Calculated properties

formula, space group, functional, energy of mixing from RuSi and RuGe in the P213 structure [meV/atom]
ordered RuSi0.5Ge0.5, P21, MACE-MPA-0 (machine-learned potential), 5.675